Computed values

LaRuGe3 (space group No. 107) by r2SCAN -> enthalpy of formation -0.66 eV per atom
Zr3NbPd2, (110) film, approx. thickness: 10 Å, orientation: {110} (parent cubic basis) by MS-B86bl -> E_vac − E_F 3.75 eV
In2Al5P4Sb3 (space group No. 8), neutral P antisite on the Sb site (P_Sb) (next to 3 Al and 1 In), relative to the pure elements, supercell of 70 atoms by PET-OMat-S (machine-learned potential) -> ΔE_f -0.78 eV
SrScP, (100) film, film thickness ~10 Å, plane indexed on the ordered lattice by HSE06 -> calculated electronic band gap 0.00 eV
Sb4Te3 (space group No. 166), (11-20) surface, t_film = 8.6 Å by HSE06 (remark: doubtful: it includes the strain energy of another functional's geometry) -> specific surface energy 0.34 J/m²
Sr4Zn2AlSi5 (space group No. 187) by r²SCAN+D4 -> DOS near E_F (about ±0.4 eV) 0.354 states/eV per atom
Hf2Zr2MoC5 (space group No. 160), neutral Hf antisite on the Zr site (Hf_Zr) (site 1 of 2), 30-atom supercell by r2SCAN (remark: doubtful: the cells may differ in a second way, such as a distortion that only some of them made, so their differences needn't come from the stated change) -> maximum host-atom displacement Δr_max 0.112 Å
Hf2PdZnGe2 (space group No. 26) by r2SCAN -> DOS near E_F (about ±0.4 eV) 0.490 states/eV per atom
Cu2GeSTeSe (space group No. 1) by rMS-RPBEl (remark: doubtful: it includes the strain energy of another functional's geometry) -> energy of mixing ΔE_mix (reference states: Cu2GeSSe2 and Cu2GeSTe2, both in space group Imm2) 8.688 meV/atom
FeGa4Al (space group I4/mcm), In substituting for Al, 1 in 4 by TASK -> DOS near E_F (about ±0.4 eV) 0.369 states/eV per atom
Mg3MnO4 (space group No. 139), (100) surface, t_film = 8.5 Å by r2SCAN (remark: not the ground state) -> specific surface energy 0.95 J/m²
PbTe (space group No. 63), Cl incorporated on the Te sublattice (Cl_Te), 1 of 16 replaced by PBEsol -> substitution energy -0.53 eV
La3Zn2Sn2 (space group No. 71), neutral O in an interstitial position (O_i), 35-atom supercell by r2SCAN -> DOS near E_F (about ±0.4 eV) 0.693 states/eV per atom
SnGeIn4Se8 (space group No. 160), neutral In-site vacancy (V_In) (6-fold site), relative to the pure elements, supercell of 28 atoms by PBEsol -> ΔE_f 1.32 eV
Ru2CoCuAl4 (space group No. 99), (110) surface, t_film = 8.4 Å by PBEsol -> mean nearest-neighbour (NN) spacing 2.476 Å, slab thickness d between the centres of the outermost atoms 6.471 Å, shortest interatomic distance 2.307 Å
Ag2Sn3Se8 (space group No. 12), (110) surface, t_film = 13.0 Å by HISS -> calculated electronic band gap 1.57 eV